DFT results

Within r²SCAN, interstitial Si at the C core of the 90° Shockley partial in silicon carbide (space group #216) (Burgers vector 1/6⟨112⟩, line along ⟨110⟩, glide plane (111), core structure: glide set, with the double-period reconstruction, one defect per 12.3 Å of line) (remark: this method missed its lab check in Si; an electronic state is unsure) is found to have an Eb to the dislocation (Eb > 0 attractive), EF at midgap, q_core = +1, q_bulk = +3 of 5.30 eV, a dislocation binding energy of the defect with charge +2, positive if attractive of 5.51 eV, a dislocation binding energy of the defect with charge +1, positive if attractive of 6.34 eV and a dislocation binding energy of the defect with charge 0, positive if attractive of 6.36 eV. Within dielectric-dependent r2SCAN hybrid on r2SCAN geometries, Zn on Ga's site at the As core of the Lomer edge dislocation in gallium(III) arsenide (space group #216) (Burgers vector 1/2⟨110⟩, line along ⟨110⟩, glide plane (001), core structure: 5/7 ring, one defect per 16.0 Å of line) (remark: the same calculation in r2SCAN missed its lab check in Si; includes the potential of a charged line, which depends on the cell; the crystal between the cell's cores is strongly sheared) is found to have a dislocation binding energy of the defect with charge -1, positive if attractive of 0.76 eV. Interstitial Mg at the perfect screw dislocation in Si (space group Fd-3m) (Burgers vector 1/2⟨110⟩, line along ⟨110⟩, core structure: glide set, reconstructed with a double period, one defect per 15.4 Å of line) was studied in HSE06 on r2SCAN geometries (remark: the same calculation in r2SCAN missed its lab check; the clean core has a lower form, which was corrected for; an electronic state is unsure), where its segregation energy to the dislocation with EF at VBM + 0.22 eV, sign chosen so that positive means attraction equals 1.04 eV and its segregation energy to the dislocation with EF at VBM + 0.95 eV, sign chosen so that positive means attraction equals 1.67 eV.